Formula & Symmetry & Case & Functional & Remark & Result \\
\hline
TiClI₃ & No. 186 & - & optB88-vdW & - & volume per atom 40.0 A^3/atom \\
Na₂Li₂Zn₂Se₃S & No. 8 & - & PBEsol & - & longitudinal sound velocity v_l (polycrystalline) 4.120 km s⁻¹; v_t (polycrystal) 2.335 km s⁻¹; Debye temperature Θ_D from the average sound velocity 285.4 K \\
Ba2SrMnReO8 & R3m & - & r2SCAN & doubtful: two programs disagree under PBEsol & E_mix (ref. Ba₂SrMn₂O₈ and Ba₂SrRe₂O₈, both R3̄m) 5.688 meV/atom \\
gamma′-trinickel aluminide & - & +2% strain along [001], no Poisson relaxation & EAM (force field) & without LO-TO splitting & highest optical phonon frequency at Γ 368 cm⁻¹ \\
Nb₄C₃N & No. 65 & - & r2SCAN & - & ΔE_f -0.83 eV per atom \\
Sc₃Se₂S & No. 71 & uniaxial strain ε = -1% along [001] & r2SCAN & - & longest Se–neighbour distance in the first coordination sphere 2.827 angstrom; ⟨ε_⊥⟩ 0.307 % \\
InGa₃Sb₂As₂ & No. 160 & - & r2SCAN & without LO-TO splitting & highest optical phonon frequency at Γ 256 cm⁻¹ \\
VPd & No. 51 & - & r2SCAN & without LO-TO splitting & highest optical phonon frequency at Γ 239 cm⁻¹ \\
MoZn₂Al & No. 123 & - & LDA & - & D(E) averaged from about 0.2 eV below to about 0.2 eV above E_F 0.647 states/eV per atom; mean carrier speed at the Fermi energy 3.384 10⁵ m/s \\
InGa₃PSb₂As & No. 25 & uniaxial strain ε = -1% along [001] & SevenNet-l3i5 (machine-learned potential) & - & energy relative to the unstrained structure 0.425 meV/atom; stress along the uniaxial loading direction (positive for tension) -0.495 GPa \\
Na6H4IBr & C2/m & - & r2SCAN & - & average Na-site bond length (6 nearest neighbors) 2.725 angstrom \\
Na₃SH & No. 221 & - & r2SCAN & - & harmonic average of the effective mass of holes over crystal directions 1.459 m_0 \\
InGaTlSb₃ & No. 9 & - & LDA & doubtful: it includes the strain energy of another functional's geometry & ΔE_f -0.01 eV per atom \\
Cu₂SnTe₃ & No. 44 & +1.6% equibiaxial strain in (001) & PBEsol & - & volume per atom 28.3 A^3/atom \\
Hg₂MgZn₃S₆ & No. 8 & strained +6.75% in shear between [001] and [010] & HSE06 & - & theoretical E_g 1.74 eV \\
Rh2O3(II)-type gallium oxide & - & +2% strain along [001], no Poisson relaxation & MACE-MPA-0 (machine-learned potential) & - & energy relative to the unstrained structure 3.690 meV/atom; stress along the uniaxial loading direction (positive for tension) 5.842 GPa \\